## rutile TiO2, Ta_Ti center, charge 0, spin 1/2, about C2v symmetry, nucleus: Ti with 6 O at 1.92 to 2.00 Å, 3.56 Å from the atom with the most spin, mean of 2 alike
DD-PBE0 on HSE06 geometries results
remark: hardly checked against measurements for such a metal; the defect's images may have set the spin's place; the orbital term is left out, and may be large
axial ⁴⁷Ti hyperfine coupling b (A∥ = a + 2b): -0.42 MHz

## monoclinic ZrO2 [P21/c], Ga_Zr-Ti_Zr complex, charge 0, spin 1/2, about C1 symmetry, nucleus: Ti with 7 O at 1.85 to 2.48 Å, part of the defect, 1.96 Å from the atom with the most spin
HSE06 results
remark: transition-metal guests' couplings missed their lab check; a lower, rearranged state exists; the orbital term is left out, and may be large
axial ⁴⁷Ti hyperfine coupling b (A∥ = a + 2b): 0.21 MHz

## rock salt MgO, Ti_Mg-Vac_Mg complex, charge -2, spin 1, about C2v symmetry, nucleus: Ti with 6 O at 2.09 to 2.21 Å, part of the defect and with the most spin
r2SCAN on HSE06 geometries results
remark: transition-metal guests' couplings missed their lab check; the orbital term is left out, and may be large; in a test radical the isotropic part was over 25% off the all-electron value
axial ⁴⁷Ti hyperfine coupling b (A∥ = a + 2b): -7.24 MHz